Simulation summary

At the r2SCAN+rVV10 level, amorphous (ZrO2)0.32(PbO)0.232(La2O3)0.105(TeO2)0.343 (remark: a learned potential made the glass) shows a density of 5.936 g/cm³, a Young's modulus of 52.8 GPa, a mean coordination of the cations of 5.26, a mean bond length of 2.232 Å and a formation energy of -2.44 eV/atom. According to DFT-r2SCAN, Fe69Si12P19 glass (remark: a learned potential made the glass) has a density of 6.768 g/cm³, a mean coordination of 11.8, a mean bond length of 2.540 Å and a formation energy of -0.145 eV/atom. At the DFT-r2SCAN level, amorphous Zr58Ti30Si12 oxide (remark: a learned potential made the glass) shows a static dielectric constant of 21.6. According to r2SCAN with HSE06's shift, amorphous Ge5As45Te50 (remark: a learned potential made the glass) has a refractive index at 1550 nm of 4.132. At the DFT-r2SCAN level, amorphous (In2O3)0.516(SnO2)0.387(Ga2O3)0.097 (remark: a learned potential made the glass) shows a static dielectric constant of 15.6. At the a learned potential level, amorphous As18Sb13Te56.6Se12.4 shows a density of 5.555 g/cm³, a number density of 30.05 atoms/nm³ and a mean coordination of 2.64. At the r2SCAN+rVV10 level, amorphous (HfO2)0.62(ZrO2)0.28(SiO2)0.1 (remark: a learned potential made the glass) shows a density of 7.622 g/cm³, a Young's modulus of 130 GPa, a mean coordination of the cations of 6.21, a mean bond length of 2.081 Å and a formation energy of -3.62 eV/atom. According to DFT-r2SCAN, amorphous Co60B35Nb5 (remark: a learned potential made the glass) has a density of 7.945 g/cm³, a mean coordination of 11.7, a mean bond length of 2.344 Å and a formation energy of -0.0725 eV/atom. At the DFT-r2SCAN level, amorphous (HfO2)0.796(Ta2O5)0.075(SiO2)0.129 (remark: a learned potential made the glass) shows a static dielectric constant of 16.9. At the DFT-r2SCAN level, amorphous (Ta2O5)0.429(SiO2)0.314(TiO2)0.257 (remark: a learned potential made the glass) shows a static dielectric constant of 14.1. At the DFT-r2SCAN level, amorphous (HfO2)0.559(SiO2)0.324(La2O3)0.117 (remark: a learned potential made the glass) shows a static dielectric constant of 15.4. According to DFT-r2SCAN, amorphous (SiO2)0.554(MgO)0.359(Y2O3)0.087 (remark: a learned potential made the glass) has a formation energy of -3.075 eV/atom. At the r2SCAN with HSE06's shift level, amorphous As27Te14Se28S31 (remark: a learned potential made the glass) shows a refractive index at 1550 nm of 2.874. According to r2SCAN with HSE06's shift, amorphous (In2O3)0.439(GeO2)0.36(ZrO2)0.201 (remark: a learned potential made the glass) has a refractive index at 633 nm of 2.029. According to DFT-r2SCAN, amorphous (Al2O3)0.312(Ta2O5)0.288(TiO2)0.4 (remark: a learned potential made the glass) has a static dielectric constant of 15.0. According to r2SCAN+rVV10, amorphous (SnO2)0.802(Ga2O3)0.07(ZnO)0.128 (remark: a learned potential made the glass) has a density of 6.344 g/cm³, a Young's modulus of 126 GPa, a mean coordination of the cations of 5.57, a mean bond length of 2.040 Å and a formation energy of -1.75 eV/atom. At the DFT-r2SCAN level, amorphous (TiO2)0.89(ZrO2)0.11 (remark: a learned potential made the glass) shows a static dielectric constant of 29.4. At the DFT-r2SCAN level, amorphous (Ta2O5)0.333(HfO2)0.533(ZrO2)0.133 (remark: a learned potential made the glass) shows a static dielectric constant of 19.0. At the r2SCAN with HSE06's shift level, amorphous (Al2O3)0.356(ZrO2)0.519(La2O3)0.126 (remark: a learned potential made the glass) shows a calculated Tauc gap of 5.43 eV and a refractive index at 633 nm of 1.954. At the DFT-r2SCAN level, Co70Hf5B25 glass (remark: a learned potential made the glass) shows a density of 8.861 g/cm³, a mean coordination of 11.9, a mean bond length of 2.405 Å and a formation energy of -0.0501 eV/atom. At the DFT-r2SCAN level, amorphous Zr53Hf47 oxide (remark: a learned potential made the glass) shows a static dielectric constant of 21.0. According to r2SCAN+rVV10, amorphous In79Ga13Al8 oxide (remark: a learned potential made the glass) has a density of 6.509 g/cm³, a Young's modulus of 112 GPa, a mean coordination of the cations of 5.49, a mean bond length of 2.114 Å and a formation energy of -1.92 eV/atom. According to r2SCAN+rVV10, amorphous (SnO2)0.833(SiO2)0.125(Al2O3)0.042 (remark: a learned potential made the glass) has a density of 5.954 g/cm³, a Young's modulus of 123 GPa, a mean coordination of the cations of 5.62, a mean bond length of 2.016 Å and a formation energy of -1.96 eV/atom. According to DFT-r2SCAN, Fe37Co26W10B27 glass (remark: a learned potential made the glass) has a density of 9.308 g/cm³, a mean coordination of 12.0, a mean bond length of 2.440 Å and a formation energy of 0.0347 eV/atom.